First-principles data

compound	space group	system	method	remark	result
a free-standing (100) film of 6 cation layers cut from antipolar orthorhombic (Pbca) HfO2	-	indexed on a 10.0 × 5.2 × 5.0 Å cell, with 2 HF taken up on each face per 26 Å² cell	LDA on r2SCAN+rVV10 geometries	not checked against measurements	surface energy σ (mean of both faces, relative to the crystal and free HF at 0 K) -1.04 J m-2; ΔE vs. bulk m-phase (P21/c) and free HF at 0 K -254.6 meV per cation; relative energy of the parent bulk polymorph, referenced to bulk monoclinic P21/c 28.9 meV per cation; [E(slab + n HF) − E(bare slab) − n E(HF)]/n -2.630 eV
TiH(NH) on N/Ti-terminated TiN(100)	-	-	optB88-vdW//rev-vdW-DF2	the same calculation in rev-vdW-DF2 missed its lab check	formation energy (reference species: Ti(s), NH3(g), H2(g)) -0.45 eV
aqueous [MoO(O2)3]²⁻	-	roughly pentagonal bipyramidal, singlet, ligand bound by 6 O; ligand, in any protonation state: peroxide	B3LYP-D4/C-PCM with no outer waters	-	highest harmonic vibrational frequency 935 cm^-1
gas-phase silylation Ru(CH3)Cp(CO)2 + SiH4 → Ru(SiH3)Cp(CO)2 + CH4	-	-	PW6B95-D3(BJ)//ωB97X-D3(BJ)	not checked against measurements; part of the path wasn't followed, so the barrier may be higher	activation enthalpy at 298 K relative to the separated reactants on the singlet surface 149.3 kJ mol⁻¹
the Ru adatom on Si-terminated CsCl-type RuSi(210)	-	ideal cut, lowest-energy termination	r2SCAN	not checked against measurements; a lower path may exist; uses lower magnetic states in which it wasn't relaxed; this ideal face wouldn't be stable in equilibrium	ν0 across [001] from the Vineyard formula 92 THz; ν_imag at the saddle point (magnitude), across [001] 2.7 THz
amorphous oxide of In and Zn in the atomic ratio 1:3	-	O atom (bonded to 1 In and 3 Zn; 2.56 Å from the defect) at an O vacancy holding one H (charge +1; as H on metal; the missing O was bonded to 1 In and 3 Zn; nearest metals In at 1.9 Å, Zn at 2.0 Å, Zn at 2.0 Å, Zn at 2.3 Å and Zn at 3.4 Å)	LAK on r2SCAN geometries	such values missed their lab check; a learned potential made the glass; includes a lasting rearrangement of the glass	¹⁷O quadrupolar coupling constant C_Q -2.08 MHz
distorted, bare (100) slab of cubic TaN	-	surface Ta atom (bonded to 3 N, and to N of the adsorbate; level with the adsorbate-free surface's top heavy atom) beside reacted NF3 (split into N (on Ta) and 3 × F (on Ta)), areal coverage of 0.65 per square nanometer	r2SCAN ΔSCF on r2SCAN+rVV10 geometries	its lab check passed, but had no case like this; the thin slab distorts; the surface is metastable, as it has a lower form; the slab is probably too thin, so it may be 0.4 eV off; its calibration, in a metal, may not carry over; other products may be lower	EB(Ta 4f7/2) (EF = 0, calibrated to one experimental line) 23.72 eV
tetragonal (P42/nmc) ZrO2 with Y on 6.25% of the cation sites and compensating vacancies on 1.56% of the O sites, with the dopants filling adjacent cation planes in turn, normal to the polar phase's b axis	-	stress-free, Zr30Y2O63 cell	r2SCAN+rVV10	-	density 6.036 g/cm3; effective IR-active phonon frequency 222 cm^-1
reaction Cu(iPr-amd)* + H* → Cu* + HiPr-amd* on Al-terminated θ-CuAl2(001)	-	HiPr-amd: N,N'-diisopropylacetamidine, iPr-amd: N,N'-diisopropylacetamidinate	harmonic transition-state theory on optB88-vdW//rev-vdW-DF2	the same calculation in rev-vdW-DF2 missed its lab check on barriers; the saddle is only one stage's, and another may be higher; DFT didn't follow the whole path	common logarithm of the rate constant of the forward reaction in s⁻¹ per site, at 200 °C and unit coverages -2.9; common logarithm of the rate constant of the forward reaction in s⁻¹ per site, at 300 °C and unit coverages -0.1; common logarithm of the rate constant of the forward reaction in s⁻¹ per site, at 400 °C and unit coverages 1.8
5-layer stack of MoS2 in AbA BcB CbC BcB CbC stacking	-	site order: bottom to top, uppercase = anion	LDA	not checked against measurements	energy of the valence band top measured from the vacuum level above -5.451 eV; CBM energy referenced to the top-surface vacuum level -4.640 eV
Ge-substituted Hf0.5Zr0.5O2 with the tetragonal P42/nmc structure and an Ge cation fraction of 6.25%	-	0 GPa, Hf15Zr15Ge2O64 quasirandom supercell, single configuration	PBEsol	the same calculation in r2SCAN+rVV10 missed its lab check	energy relative to the polar orthorhombic Pca2_1 phase 5.3 meV per formula unit
wurtzite GaN in which Zn replaces 2.08% of the cations and O replaces 2.08% of the anions	-	0 GPa, Ga47ZnN47O quasirandom supercell, single configuration	r2SCAN+rVV10	-	Ga effective coordination number 4.0; mean bond length of gallium atoms 1.943 Å; Zn effective coordination number 3.8; mean bond length of zinc atoms 2.005 Å; N effective coordination number 4.0; mean bond length of nitrogen atoms 1.943 Å
the gas-phase reaction Al(CH3CH(CH2)CH3)2Cp → Al(CH3CH(CH2)CH3)(CH3CHCH2)Cp + CH3	-	-	optB88-vdW//PBE0-D3(BJ)	not checked against measurements	reaction enthalpy at 298 K 303.8 kJ mol⁻¹
layered hexagonal (held flat) GaN with Sc on 41.7% of the cation sites	-	clamped to the wurtzite phase's (0001) plane at +2% biaxial strain, one quasi-random Ga28Sc20N48 cell	HSE06 on r2SCAN+rVV10 geometries	not checked against measurements	total energy difference with respect to the wurtzite-phase film 168.1 meV per formula unit
polar orthorhombic (Pca2_1) ZrO2, Al on 3.12% of cation sites, Y on 3.12% of cation sites, compensating O vacancies on 1.56% of O sites	-	mechanically free, single SQS configuration Zr30AlYO63, uniform polarization flip, spacer layers turn polar and polar layers turn into spacers	LDA	not checked against measurements	polarisation switching barrier 26.8 meV per formula unit; ΔE(reversed − initial), same dopant site occupancy 22.9 meV per formula unit; spontaneous polarisation along c, taken as half the switched charge 47.7 μC cm⁻²
GaN with dual cation substitution by Ca (16.7%) and Ge (16.7%) in the layered-hexagonal (h-BN-type) phase, layers held planar	-	0 GPa, Ga32Ca8Ge8N48 quasirandom supercell, single configuration	PBEsol	not checked against measurements	total energy relative to the wurtzite structure 359.4 meV per formula unit
AlI3 on Al/Co-terminated CoAl(110)	-	-	r2SCAN+rVV10//rev-vdW-DF2	the same calculation in rev-vdW-DF2 missed its lab check; an adsorbate has partly split; the slab's lower magnetic state isn't used	adsorption energy E_ads (negative = bound) -3.90 eV; formation energy (reference species: Al(s), HI(g), H2(g)) -6.74 eV
single Pd atom on free-standing monolayer 1H-WSe2 with a V_WSe6 vacancy complex (one W and its six Se neighbours missing)	-	-	rev-vdW-DF2 on r2SCAN+rVV10 geometries	not checked against measurements; the empty opening is metastable; leaving the opening costs more; this method shows no barrier at that structure	permeation barrier across the sheet, referenced to the landing site -0.01 eV
amorphous oxide of In and Ga in the atomic ratio 3:1	-	Ga atom (bonded to 5 O at 1.83 to 2.21 Å), defect-free, melt-quenched sample 4	LAK on r2SCAN geometries	such values missed their lab check; a learned potential made the glass	⁷¹Ga C_Q -19.3 MHz
rutile stannic oxide	P42/mnm	Y at the Sn position (Y_Sn), global-minimum configuration found for each charge state	HSE06	the supercell may bias an open shell's anisotropy; not checked against measurements	ε(+1/0) − E_VBM at ΔV/V = -1.5% (hydrostatic) 0.303 eV; ε(+1/0) − E_VBM at ΔV/V = +1.5% (hydrostatic) 0.320 eV; defect level E(+1/0) − Ev, (001) biaxial strain of -2% 0.331 eV; defect level E(+1/0) − Ev, (001) biaxial strain of +2% 0.324 eV; (+1/0) charge transition level above the VBM at -1% strain under uniaxial stress along [100] 0.314 eV; (+1/0) charge transition level above the VBM at +1% strain under uniaxial stress along [100] 0.312 eV
methylated a-SiO2 (SiOCH model) with 2.8 Si-CH3 and 1.4 OH per nm²	-	reaction O-H* + Ru(tmm)(CO)3 → O-Ru(CO)3(tmm·H)* (Ru(tmm)(CO)3 = tricarbonyl(trimethylenemethane)ruthenium) at a full inhibitor layer of butylphosphonic acid (bound by BuPO3H2 + OH* → PC4H10O3* + H2O; 0.7 per nm²), 10 Pa gas pressure, 1.45 nm² cell	transition-state theory on HSE06-D3(BJ)//r2SCAN+rVV10	not checked against measurements; one patch of a glass that a learned potential made; the slab may have a lower form; with estimated vibrations	Arrhenius activation energy at 250 °C, relative to the adsorbed state 1.57 eV; log10 of the forward rate constant from the adsorbed state (s⁻¹) at 250 °C -2.1; log10(k_rev/s⁻¹) at 250 °C 3.8; log10 of the forward rate per site in s⁻¹ at 250 °C, ignoring the reverse reaction -10.2
H-covered Ge(110)	-	reaction AsH3(g) + H* → AsH2* + H2(g) (exchange with a surface group; the two bonds swap partners) at a surface Ge atom, 1.36 nm² cell	transition-state theory on HSE06-D3(BJ)//r2SCAN+rVV10	not checked against measurements	log10 of the reaction rate per free site in s⁻¹ from the gas at 1 Torr and 300 °C -12.1; log10 of the reaction rate per free site in s⁻¹ from the gas at 1 Torr and 400 °C -9.8; log10 of the reaction rate per free site in s⁻¹ from the gas at 1 Torr and 500 °C -8.1; base-10 logarithm of the rate constant (s⁻¹) at 300 °C, with the adsorbed state as the initial state -4.4; base-10 logarithm of the rate constant (s⁻¹) at 400 °C, with the adsorbed state as the initial state -2.0
carbon interstitial (C_i) in the vicinity of the SiO2–4H-SiC(11-20) interface	-	4.7 Å into the amorphous SiO2 from interface 1, bonded to 2 O + 1 Si at charge +2, bonded to 1 O + 2 Si at charge -2, Fermi level at the VBM of 4H-SiC, against graphite	r2SCAN	one site in one model; includes a wider rearrangement of the stack; the defect moves or rebonds away from this site; not converged with the cell's size; not checked against measurements	formation energy of the defect with charge q = +1 4.34 eV
cobalt (Co)	P63/mmc	freestanding 0.64-nm-thick (10-10)-oriented thin film, 6 atomic planes, both surfaces ending in Co 0.71 Å above the adjacent plane as cut	r2SCAN on rescaled PBEsol geometries	-	density of states at the Fermi level 0.843 states/(eV atom)